DFT results

compound & symmetry & case & theory & remark & result \\
\hline
Co$_2$PtTi & P4/mmm, no. 123 & - & GGA-PBEsol & - & ΔH$_f$ -0.5 eV atom⁻¹ \\
Se$_2$Te$_4$Zr$_3$ & P$\bar{3}$m1, no. 164 & tantalum at the zirconium position (next to 6 Te), 1 out of 12 & DFT-LDA & doubtful: it includes the strain energy of another functional's geometry & substitutional energy 1.8 eV \\
AsSb$_2$Sn$_3$ & I4/mmm, no. 139 & - & GGA-PBEsol & - & bulk modulus K 63 GPa \\
Ba$_4$Bi$_2$S (110) & C2/m, no. 12 & 8.9 Å thick film & r2SCAN+SOC & doubtful: it includes the strain energy of another functional's geometry & surface energy γ 0.4 J/m² \\
SSe$_2$TeZn$_4$ & R3m, no. 160 & - & MACE-MPA-0 (machine-learned potential) & - & ΔH$_f$ -0.7 eV atom⁻¹ \\
Ag$_2$CdSeSiTe$_3$ (010) & Cm, no. 8 & 4.4 Å thick film & r2SCAN+D3(BJ) & doubtful: it includes the strain energy of another functional's geometry & surface energy γ 0.4 J/m² \\
Al$_2$Ni (100) & I4/mmm, no. 139 & 10.0 Å thick film & DFT-LDA & - & vacuum work function 4.7 eV \\
AsCuFSr & P4/nmm, no. 129 & - & r2SCAN meta-GGA & - & ΔH$_f$ -2.0 eV atom⁻¹ \\
CaYPt4In2 & P-6m2 & (11-20) surface, 4.5 Å film & GGA-PBEsol & - & vacuum work function 3.9 eV \\
Al$_3$NbRu$_6$Ti$_2$ & P$\bar{3}$m1, no. 164 & - & GGA-PBEsol & - & average volume per atom 14 Å³/atom \\
MoNbSe$_8$Ta$_2$ & P$\bar{6}$m2, no. 187 & - & rVV10 & - & DOS near E$_F$ (about ±0.4 eV) 0.568 states/eV per atom \\
AcHO2 & P21 & (100) surface, 8.5 Å film & MS2 & - & E$_{vac}$ − E$_{CBM}$ 1.3 eV \\
As$_3$Ga$_4$In$_4$Sb$_5$ & P1, no. 1 & - & HSE06 hybrid DFT & - & calculated width of the largest electronic gap close to E$_F$ 0.272 eV; calculated gap between the highest occupied and lowest unoccupied levels 0.272 eV \\
Cs$_2$F$_5$MoO & - & (100) surface slab, around 10 Å thick, {110} surface in the parent cubic setting & r2SCAN meta-GGA & - & E$_{vac}$ − E$_{CBM}$ 3.5 eV \\
PuRh$_9$Ta$_2$ & P$\bar{3}$m1, no. 164 & - & HSE06 hybrid DFT & - & calculated bandgap energy 0.0 eV \\
NbNi$_2$Zn$_3$ & P4/mmm, no. 123 & manganese at the nickel position, 1 out of 8 & r2SCAN meta-GGA & doubtful & total spin moment per cell 4.032 μB \\